Simulation summary

* monoclinic Cl2F4Na2Tc (space group C2/m, #12): r2SCAN electron band mass 10.00 m0
* Ba4NiRe2O12 (space group R-3m): r²SCAN+U electron band mass 2.50 m0
* monoclinic Cu2Mn3O8 (space group C2/m, #12): r²SCAN+U electron band mass 2.10 m0
* monoclinic AuBr3Rb (space group C2/m, #12): r²SCAN+rVV10 electron band mass 0.19 m0
* CuTa2O6 (space group Pmmm): r2SCAN electron band mass 1.80 m0
* triclinic C20H18CdN2O10 (space group P-1, #2): r²SCAN+rVV10 electron band mass 5.00 m0
* C6H7N3 (space group P21/c): r²SCAN+rVV10 electron band mass 2.20 m0
* NpH3 (space group Cmc21): r2SCAN electron band mass 1.40 m0